Simulation summary

PBE0@PBE run on HfO6SnSr2 (I4/m, #87), (100) surface, film 5.7 angstroms in thickness finished: electron affinity = 1.74 eV
SCAN0 run on MgO4Te (F-43m, #216) finished: onset of strong absorption (10 per μm) = 6.810 eV, reflectance at 589 nm = 2.602 %, refractive index at 589 nm = 1.385, extinction coefficient at 589 nm = 0.000, refractive index at 193 nm = 1.634, extinction coefficient at 193 nm = 0.015
r2SCAN meta-GGA run on SrPt6Ga4 (P-6m2), neutral C interstitial, 33-atom cell finished: largest shift of a host atom = 0.311 Å
mBEEF run on As8Hf2Ni3Zr2 (P-4m2, #115), Si_{As} defect (site 3 of 4), doped with 12.5% silicon finished: density of states within about 0.4 eV of the Fermi level = 0.456 states/eV per atom